| Crystal | Space group | Method | Formation energy [eV per atom] |
|---|---|---|---|
| Ti2ON2 | No. 1 | HSE06 hybrid DFT | -2.02 |
| InO | No. 139 | r2SCAN meta-GGA | -1.55 |
| RbIn3O5 | No. 62 | r2SCANh | -1.80 |
| AuAsS | No. 11 | rev-vdW-DF2 | 0.01 |